First-principles data

We ran r2SCAN meta-GGA on a Zn atom (bonded to 5 O at 1.97 to 2.10 Å) in amorphous InGaZnO4 (cooled at 270 K/ps) (defect-free, quenched sample 4) (remark: such values missed their lab check; a learned potential made the glass) and found that its nuclear quadrupole coupling constant C_Q of ⁶⁷Zn is -6.8 MHz and its EFG asymmetry parameter η is 0.29.